DFT-LDA predicts that a sheet of Hf3TeSeS4 has a directional harmonic mean hole mass ⟨1/m_h*⟩⁻¹ of 0.208 m₀.
HSE06 hybrid DFT gives In3Al3P2As4 (P3m1) (+1.5% biaxial strain in the (0001) plane) a theoretical minimum vertical band gap of 1.322 eV, a directional harmonic mean hole mass ⟨1/m_h*⟩⁻¹ of 0.220 m₀, an energy difference ΔE with respect to the unstrained lattice of 5.015 meV per atom and an average in-plane stress (tensile positive) of 2.166 GPa.
GFN1-xTB (tight binding) gives hexagonal diamond Si (P63/mmc, hexagonal) (+0.75% shear deformation between [11-20] and [0001]) a directional harmonic mean hole mass ⟨1/m_h*⟩⁻¹ of 0.379 m₀, an energy difference ΔE with respect to the unstrained lattice of 0.135 meV per atom and a σ_shear of 0.260 GPa. When unstrained Si (Fd-3m) is measured, the hole mass is 0.55 m_e.
MACE-MPA-0 (machine-learned potential) predicts that Ni5Ru (Amm2, orthorhombic) has a compression modulus of 218 GPa.
SevenNet-0 (machine-learned potential) gives VMn3Pd12 (P4/mmm) an E_form of -0.23 eV/atom.
r2SCAN meta-GGA gives Y2Pt4PbGa (P-3m1) a lattice parameter a of 4.489 Å, a unit-cell edge length c of 9.161 Å, a crystal density of 12.83 g/cm3 and an average distance from each atom to its closest neighbor of 2.780 Å.
EAM (force field) gives Au3CuNi8 (P-6m2, hexagonal) a G_Hill of 27.58 GPa, an E_VRH of 77.48 GPa, a C11 of 206.7 GPa, a C12 of 146.9 GPa, a C13 of 57.05 GPa and a C33 of 281.8 GPa.
MACE-MPA-0 (machine-learned potential) predicts that Y2SbTe (Imma) has a G_Hill of 30.69 GPa, an E_VRH of 78.16 GPa, a highest zone-center phonon frequency of the computed cell of 165.2 cm⁻¹, an energy relative to the ordered R-3m structure of 6.239 meV per atom, a Poisson's ratio from the Hill-averaged bulk and shear moduli of 0.274 and a v_L (polycrystal) of 4.061 km/s.
HSE06 hybrid DFT gives Ba2O8Si3 (C2/m, monoclinic) (using the Sr2Si3O8 cell parameters) a theoretical band gap of 5.52 eV.
r2SCAN meta-GGA predicts that GaPd9Sc2 (P4/mmm, tetragonal) has an E_form of -0.75 eV/atom.
r2SCAN meta-GGA predicts that Ni3AuSn2 (P6/mmm) has a crystal density of 10.14 g/cm3, an average distance from each atom to its closest neighbor of 2.596 Å, a lattice parameter a of 5.237 Å, a unit-cell edge length c of 4.211 Å and an average Sn-site bond length (9 nearest neighbors) of 2.736 Å.
r2SCAN meta-GGA predicts that Mn5Ni7 (Cmmm, orthorhombic) has a crystal density of 7.876 g/cm3, an average distance from each atom to its closest neighbor of 2.505 Å, a lattice parameter a of 5.261 Å, a length of lattice vector b of 16.03 Å, a unit-cell edge length c of 3.429 Å and an average Mn-site bond length (12 nearest neighbors) of 2.604 Å.
vdW-DF-C09 predicts that MgSe2Zn (P3m1, trigonal) has a directional harmonic mean hole mass ⟨1/m_h*⟩⁻¹ of 0.414 m₀.
DFT (PBEsol) gives Rh4Fe (R-3m) a polycrystalline transverse sound velocity of 3.581 km/s and a θ_D^el of 502.1 K.
SevenNet-l3i5 (machine-learned potential) gives LaPtSbO6 (P312) a compression modulus of 135 GPa.
HSE06 hybrid DFT gives GeSi5Ti3 (C2, monoclinic) (-2.25% uniaxial strain parallel to [100]) an electronic DOS in a window of about ±0.2 eV centered on the Fermi energy of 0.320 states/eV per atom, an energy difference ΔE with respect to the unstrained lattice of 7.722 meV per atom and a uniaxial normal stress (compression negative) of -7.832 GPa.
MN12-SX predicts that NbO5V (P4/nmm, tetragonal) has a theoretical band gap of 3.10 eV.
BEEF-vdW predicts that Mg3Pt2Sn4 (C2/m, monoclinic) has an electronic DOS in a window of about ±0.2 eV centered on the Fermi energy of 0.440 states/eV per atom.
PET-OMat-S (machine-learned potential) gives NaCa2Fe2N3 (Cc) (remark: without LO-TO splitting) a maximum zone-center phonon frequency (no LO-TO splitting) of 665 cm⁻¹.
r2SCAN+rVV10 predicts that C3H6CrN2O6 (P21/m, monoclinic) (remark: doubtful: two programs disagree under rVV10) has a lattice parameter a of 7.468 Å, a shortest Cr nearest-neighbour distance of 1.561 Å and a longest Cr–X distance (X = first-shell neighbor) of 1.561 Å.
DFT (PBEsol) gives AuGeSb (F-43m, cubic) a volume of 22.9 Å³ per atom.
HSE06+D3(BJ) gives Bi2S4Sr3Te2 (R-3m, rhombohedral) an electron effective mass of 0.20 m₀.
r2SCAN meta-GGA gives AlF6InPb (P312, trigonal) a directional harmonic mean hole mass ⟨1/m_h*⟩⁻¹ of 1.766 m₀.
DFT-LDA gives F6PdTl2 (P-3m1, trigonal) a compression modulus of 53 GPa.
revTPSS predicts that Al3CrO8Zn2 (R-3m, rhombohedral) has a net magnetization of 0.21 Bohr magnetons per atom.
rev-vdW-DF2 predicts that SeTeTi (P-3m1, trigonal) has a volume of 24.4 Å³ per atom.
HSE06 hybrid DFT gives BaCaGeS4 (P21/m, monoclinic) a theoretical minimum vertical band gap of 3.688 eV and a 50th-percentile optical transition energy of 7.540 eV.
r2SCAN meta-GGA predicts that HfSe3 (P21/m, monoclinic) (-1% biaxial strain parallel to (001)) has a photon energy at which the absorption coefficient reaches 10 μm⁻¹ of 1.708 eV, a reflectivity at 589 nm of 33.89 %, a real refractive index (589 nm) of 3.513, a k (589 nm) of 0.942, a real refractive index (193 nm) of 1.870 and a k (193 nm) of 2.171.
PBEsol+U+SOC gives hexagonal close-packed La an electronic DOS in a window of about ±0.2 eV centered on the Fermi energy of 1.800 states/eV per atom.
vdW-DF2 gives Br2COS (P21/c, monoclinic) a volume of 25.0 Å³ per atom.
rVV10 predicts that CSe2 (Pa-3, cubic) (at 3 GPa) has a theoretical minimum vertical band gap of 1.880 eV.
WC predicts that CoMgSn (P4/nmm, tetragonal) has a net magnetization of 0.00 Bohr magnetons per atom.